Computed values

We ran r2SCAN on Zn at the Σ5 (210)[001] symmetric tilt grain boundary in fcc Ir (one solute atom per 0.83 nm²) (remark: not checked against measurements; the fracture surfaces are metastable) and found that its free-surface segregation energy from a substitutional site in bulk Ir (negative if bound) (solute at its most stable site on either fracture surface) is -1.56 eV.